Calculated properties

Within PBEsol with spin–orbit coupling, Ba$_{4}$RhAuZn$_{2}$ (P$\bar{6}$m2, no. 187) is found to have a plasma frequency along the a axis of 1.8 eV and a c-axis plasma frequency of 1.7 eV.
Within DFT-PBEsol, MnAu (P4/mmm, no. 123) is found to have a plasma energy of the carriers of each spin of 3.3 eV, a DOS at E$_{F}$ per spin channel of 0.25 per eV per atom, a λ$_{e}$-ph (spin-up and spin-down carriers, each) of 0.39 and a transport EPC parameter in each spin channel of 0.40.
Within DFT-r2SCAN, NbPt2 (Immm) is found to have a plasma frequency along the a axis of 8.4 eV, a plasma energy ħω_p in the b direction of 5.9 eV and a c-axis plasma frequency of 3.8 eV.
Within PBEsol with spin–orbit coupling, ThNi$_{2}$H$_{2}$ (P6/mmm, no. 191) is found to have a plasma frequency along the a axis of 4.4 eV and a c-axis plasma frequency of 6.2 eV.
Ni$_{8}$Ir (I4/mmm, no. 139) was studied in DFT-PBEsol, where its Drude plasma energy ħω_p in the majority-spin channel equals 4.3 eV, its majority-spin density of states at the Fermi level equals 0.30 per eV per atom, its EPC constant λ (majority spin) equals 0.11, its majority-spin transport electron-phonon coupling constant equals 0.11, its minority-spin plasma energy equals 2.7 eV and its density of states at the Fermi energy in the minority spin channel equals 1.32 per eV per atom.
Within DFT-r2SCAN, Sc$_{2}$AsS (R$\bar{3}$m, no. 166) is found to have a plasma frequency along the a axis of 4.8 eV and a c-axis plasma frequency of 5.1 eV.
Within DFT-r2SCAN, Hf$_{2}$Au (I4/mmm, no. 139) is found to have a plasma frequency ω$_{p}$ of 3.8 eV, a ⟨v_F²⟩^(1/2) of 0.65 ×10⁶ m/s, a ħω_ln of 7.5 meV, a ħω̄_2 of 9.7 meV, a product λ⟨ω²⟩ of electron-phonon coupling strength and mean-square phonon energy of 25 meV² and an energy below which phonons contribute 50% of the EPC constant λ of 7.2 meV.
Within DFT-r2SCAN, Y4TeS3 (P63/mmc) is found to have a plasma frequency ω$_{p}$ of 2.6 eV, a ⟨v_F²⟩^(1/2) of 0.43 ×10⁶ m/s, a density of states at the Fermi level for both spins of 0.32 per eV per atom, an electron-phonon coupling strength of 0.32, a transport e-ph coupling strength (λ$_{tr}$) of 0.36 and a median phonon energy weighted by α_tr²F(ω)/ω of 15 meV.
YCoAl2 (Cmcm) was studied in DFT-r2SCAN, where its plasma frequency along the a axis equals 4.3 eV, its plasma energy ħω_p in the b direction equals 2.9 eV and its c-axis plasma frequency equals 3.8 eV.
Pd$_{3}$Te$_{2}$ (Cmcm, no. 63) was studied in PBEsol with spin–orbit coupling, where its plasma frequency ω$_{p}$ equals 4.5 eV, its ⟨v_F²⟩^(1/2) equals 0.51 ×10⁶ m/s, its density of states at the Fermi level for both spins equals 0.57 per eV per atom, its electron-phonon coupling strength equals 0.71, its transport e-ph coupling strength (λ$_{tr}$) equals 0.71 and its median phonon energy weighted by α_tr²F(ω)/ω equals 9.2 meV.
Within DFT-r2SCAN, KCu$_{4}$Se$_{3}$ (P4/mmm, no. 123) is found to have a plasma frequency ω$_{p}$ of 2.3 eV, a ⟨v_F²⟩^(1/2) of 0.32 ×10⁶ m/s, a density of states at the Fermi level for both spins of 0.38 per eV per atom, an electron-phonon coupling strength of 0.31, a transport e-ph coupling strength (λ$_{tr}$) of 0.37 and a median phonon energy weighted by α_tr²F(ω)/ω of 6.6 meV.
La$_{3}$Ni$_{4}$Ga$_{2}$ (C2/m, no. 12) was studied in DFT-r2SCAN, where its plasma frequency ω$_{p}$ equals 2.9 eV, its ⟨v_F²⟩^(1/2) equals 0.27 ×10⁶ m/s, its density of states at the Fermi level for both spins equals 0.85 per eV per atom, its electron-phonon coupling strength equals 0.71, its transport e-ph coupling strength (λ$_{tr}$) equals 0.74 and its median phonon energy weighted by α_tr²F(ω)/ω equals 11 meV.